compound & space group & system & method & remark & result \\
\hline
rhombohedral Cu$_{2}$Ni$_{2}$Ru & R-3m & (0001) face, d$_{slab}$ = 10.2 Å & HSE06 & doubtful: it includes the strain energy of another functional's geometry & surface formation energy 1.23 J/m^2 \\
trigonal Mo$_{3}$S$_{7}$SeTa & P3m1 & $\mathrm{P_{S}}$ (site 3 of 7), 1/28 substitution & r2SCAN+D3(BJ) & - & energy of substitution 2.32 eV \\
tetragonal BIn$_{2}$Sb$_{3}$ & I-4m2 & (100) face, d$_{slab}$ = 8.5 Å & r²SCAN & - & electronic density of states near the Fermi level (within about 0.2 eV) 0.148 states/eV per atom \\
monoclinic AlAu$_{2}$Zn$_{2}$ & P2/c & $\mathrm{Si_{Al}}$, 1/6 substitution & r2SCAN+SOC & - & electronic density of states near the Fermi level (within about 0.4 eV) 0.273 states/eV per atom \\
Fe2PdNi6 & C2/m & (001) surface, 21.4 Å film & PBEsol & - & E$_{vac}$ − E$_{F}$ 4.59 eV \\
tetragonal Ca$_{6}$O$_{2}$SiSn & P4/mmm & - & MACE-MPA-0 (machine-learned potential) & - & mixing energy relative to Ca$_{3}$SnO and Ca$_{3}$SiO in the Pm-3m structure 0.421 meV atom⁻¹ \\
tetragonal Ag$_{6}$GeO$_{8}$S & I4$_{1}$/amd & $\mathrm{Au_{Ag}}$ (5-fold site), 1/12 substitution & r2SCAN0 & doubtful & computed maximum gap around the Fermi energy 2.084 eV \\
ScNiAl4 & P21/m & (110) surface, 11.4 Å film & HSE06 & doubtful: it includes the strain energy of another functional's geometry & surface formation energy 1.72 J/m^2 \\
orthorhombic Ag$_{3}$BiSe$_{4}$ & Pmn2$_{1}$ & - & optB86b-vdW & - & electronic density of states near the Fermi level (within about 0.4 eV) 0.572 states/eV per atom \\
K9Ba9Sb8Te & P1 & middle pair & PBEsol & - & E$_{int}$ of the pair (< 0 for attraction) 0.141 eV \\
trigonal MgMn$_{2}$O$_{8}$ & P-3m1 & 2D sheet, 2L & r2SCAN+rVV10 & doubtful & direction-averaged hole mass m$_{h}$ (harmonic mean) 2.144 m_e \\
Mg5Rh6Te & Cmmm & (010) surface, 6.6 Å film & PBEsol & - & surface formation energy 1.77 J/m^2 \\
ε-NNi$_{3}$ & - & $\mathrm{S_{N}}$, 25% S substitution & r²SCAN & - & electronic density of states near the Fermi level (within about 0.4 eV) 0.583 states/eV per atom \\
Cd4Zn3Te7 & Imm2 & neutral Cu interstitial, 28-atom cell & HSE06 & doubtful & computed maximum gap around the Fermi energy 0.400 eV; total spin magnetic moment of the cell 0.250 μ_B; largest atomic spin magnetic moment 0.045 μ_B \\
monoclinic AlFe$_{2}$Pd$_{8}$ & C2/m & - & GAM & - & net magnetic moment μ 0.74 μB per atom \\
Ta2Ru3IrAl2 & P4mm & - & PET-OMAD-S (machine-learned potential) & - & formation energy -0.65 eV per atom \\